ATO-type SiO2 at 402 K and 4 bar, Xe alone; VASP (PBE-TS); diffusion barrier 0.642 RT; log10 of the Henry's law constant in mmol/(g bar) 0.792